Computed values

crystal  theory  optical absorption per unit volume of a small spherical particle in water between 400 and 700 nm [μm²/μm³]  optical absorption per unit volume of a small spherical particle in water between 700 and 1350 nm [μm²/μm³]
ζ-Fe2N-type W2C  r²SCAN  13  3.9